Calculated properties

When KIO2F2 in Pca21 is calculated with r2SCAN meta-GGA, the barrier height for polarisation switching, upper bound is 203 meV atom⁻¹, the upper limit on the depth of the polar energy well is 103 meV atom⁻¹ and the upper limit of the intrinsic coercive field is 88.3 MV/cm.
When interstitial F in Li2HfF6 in P-31m (in the growth that favours it most) is calculated with r²SCAN with HSE06 band edges, the defect formation energy at the valence band maximum (q = +2) is 0.69 eV and the defect formation energy at the valence band maximum (q = +1) is 0.81 eV.
We ran r2SCAN meta-GGA on the 197Au Mössbauer spectrum of AuIrS2 in P63/mmc and found that its electric quadrupole splitting at the gold nucleus is -5.26 mm/s, its electric field gradient Vzz at Au is -49.6 ×10²¹ V/m² and its EFG asymmetry parameter η at the Au site is 0.00.
We ran HSE06 hybrid DFT on an Ag interstitial in O-Ga glass (40 at.% Ga, balance O) (remark: this method missed its lab check; a learned potential made the glass; only 2 of 6 sites gave a value) and found that its σ[ε_vert(+3→+2) − E_VBM] over sites is 0.22 eV.
We ran r2SCAN meta-GGA on BaAu₂Zn in Pnma, No. 62 and found that its electric field gradient Vzz at Au is -26.1 ×10²¹ V/m² and its EFG asymmetry parameter η at the Au site is 0.88.
When Mn₂FeO₄ in C2/c, No. 15 is calculated with r²SCAN+U, the bulk elastic modulus is 163 GPa.
When Sb on Ge's site in alpha-quartz GeO2 in P3121 (in the growth that favours it most) is calculated with r²SCAN with HSE06 band edges, the defect formation energy at the valence band maximum (q = +1) is -1.84 eV, the defect formation energy at the valence band maximum (q = 0) is 1.98 eV and the defect formation energy at the valence band maximum (q = -1) is 5.92 eV.
When Tl₃IrCl₆ in P2₁/c, No. 14 is calculated with r²SCAN+rVV10, the electric field gradient Vzz at Ir is 1.25 ×10²¹ V/m², the EFG asymmetry parameter η at the Ir site is 0.92, the magnitude of the Ir quadrupole coupling constant is 24.7 MHz and the highest NQR transition frequency for Ir is 14.0 MHz.
We ran r²SCAN with HSE06 band edges on W on Nb's site in fergusonite YNbO4 in C2/c (in the growth that favours it most) and found that its defect formation enthalpy with the Fermi energy at midgap is -1.04 eV.
When CaMg₈Ir₄ in I4/mmm, No. 139 is calculated with r2SCAN meta-GGA, the magnitude of the Ir quadrupole coupling constant is 871 MHz and the highest NQR transition frequency for Ir is 436 MHz.
When V₂FeRh₃ in Cmmm, No. 65 is calculated with r²SCAN+SOC, the m_orb(Fe) for M ∥ b is 0.051 μB and the Fe orbital magnetic moment (spin quantization axis along c) is 0.052 μB.
We ran r²SCAN+SOC on TaNbFe in I4mm and found that its Nb orbital magnetic moment (spin quantization axis along c) is -0.039 μB and its local orbital moment on Nb for spin quantisation along the a axis is -0.043 μB.
We ran r2SCAN meta-GGA on Zr₂Rh₃Au in P3̄m1, No. 164 and found that its electric field gradient Vzz at Au is -6.10 ×10²¹ V/m², its EFG asymmetry parameter η at the Au site is 0.00, its magnitude of the Au quadrupole coupling constant is 80.7 MHz and its highest NQR transition frequency for Au is 40.4 MHz.
As measured, BaAg2SnS4 (I222) has a band gap of 1.88 eV (orthorhombic, single crystal). We ran G0W0@r²SCAN, plus r²SCAN's shift by spin-orbit coupling on BaAg₂SnS₄ in I222, No. 23 (r2SCAN-optimized structure) and found that its theoretical band gap Eg is 1.73 eV.
We ran r2SCAN meta-GGA on Nb₂Co₇ in Fmmm, No. 69 and found that its per-axis rms displacement of Nb atoms from equilibrium at 298 K is 0.073 Å and its per-axis rms displacement of Co atoms from equilibrium at 298 K is 0.073 Å.
When CaMn₂AsO₄ in C2, No. 5 is calculated with r²SCAN+U, the O 2p electron count per atom (filled states) is 5.2 and the occupied O 2p band center relative to the valence band maximum is -4.44 eV.